According to MACE-MPA-0 (machine-learned potential), tetragonal ZrTlAl2 (P4/mmm, #123) has a formation energy from the elements of -0.18 eV per atom.
According to SOGGA11, Mg3Sn3Se2Te4 (C2/m) has a formation energy from the elements of -0.73 eV per atom.
According to RPA@PBEsol, cubic Cu3Ga (Fm-3m, #225) (remark: doubtful: it includes the strain energy of another functional's geometry) has a formation energy from the elements of -0.11 eV per atom.
At the HSE06 level, orthorhombic NbNi2CoAl2 (Pmma, #51) shows a formation energy from the elements of -0.38 eV per atom.
According to vdW-DF-cx, orthorhombic InNbF5 (Imma, #74) (remark: doubtful: it includes the strain energy of another functional's geometry) has a formation energy from the elements of -2.69 eV per atom.
According to OFR2, trigonal CaSn2S3 (P-3m1, #164) has a formation energy from the elements of -1.02 eV per atom.
At the MACE-MPA-0 (machine-learned potential) level, monoclinic Co4Ni3Pd (P2/m, #10) shows a formation energy from the elements of 0.05 eV per atom.
At the r2SCAN-L level, trigonal Rb3ClBr2 (P-3m1, #164) shows a formation energy from the elements of -2.05 eV per atom.
According to PET-OMat-S (machine-learned potential), monoclinic MnRuBr6 (C2/m, #12) (remark: doubtful: it includes the strain energy of another functional's geometry) has a formation energy from the elements of -0.56 eV per atom.
At the r2SCAN level, monoclinic Cu2In3Sb2 (C2/m, #12) shows a formation energy from the elements of 0.08 eV per atom.
According to HSE06, rhombohedral Pb2Se3 (R-3m, #166) (remark: doubtful: it includes the strain energy of another functional's geometry) has a formation energy from the elements of -0.23 eV per atom.
At the MS2 level, tetragonal Sc5RhPt4 (P4/mmm, #123) (remark: doubtful: it includes the strain energy of another functional's geometry) shows a formation energy from the elements of -1.16 eV per atom.
According to r2SCAN, tetragonal VW4Si3 (I4/mcm, #140) has a formation energy from the elements of -0.29 eV per atom.
According to LDA, orthorhombic W2VReS8 (Imm2, #44) (remark: doubtful: it includes the strain energy of another functional's geometry) has a formation energy from the elements of -1.01 eV per atom.
At the r2SCAN level, cubic CrMn2Pd (Fm-3m, #225) (remark: doubtful) shows a formation energy from the elements of 0.07 eV per atom.
According to MACE-MPA-0 (machine-learned potential), monoclinic Hf4ZrVN4 (Cm, #8) has a formation energy from the elements of -1.38 eV per atom.
At the r2SCAN level, Ti8SiC3 (R-3m) shows a formation energy from the elements of -0.52 eV per atom.
According to HSE06, cubic Zn7Sn (Fm-3m, #225) (remark: doubtful: it includes the strain energy of another functional's geometry) has a formation energy from the elements of 0.11 eV per atom.
At the r2SCAN+D3(BJ) level, triclinic C26H17F2NO4 (P-1, #2) (remark: doubtful: it includes the strain energy of another functional's geometry) shows a formation energy from the elements of -0.26 eV per atom.
According to HSE06, rhombohedral Sc4InGaC2 (R-3m, #166) has a formation energy from the elements of -0.69 eV per atom.
At the PBEsol level, orthorhombic Ti3NbMn4 (Pmmm, #47) shows a formation energy from the elements of -0.27 eV per atom.
According to SevenNet-l3i5 (machine-learned potential), orthorhombic Y4IrTe3 (Cmmm, #65) has a formation energy from the elements of -1.22 eV per atom.
At the optB88-vdW level, NbMo2Pt2Al6 (Cm) (remark: doubtful: it includes the strain energy of another functional's geometry) shows a formation energy from the elements of -0.34 eV per atom.
At the SevenNet-0 (machine-learned potential) level, hexagonal Hf2InP (P63/mmc, #194) shows a formation energy from the elements of -0.83 eV per atom.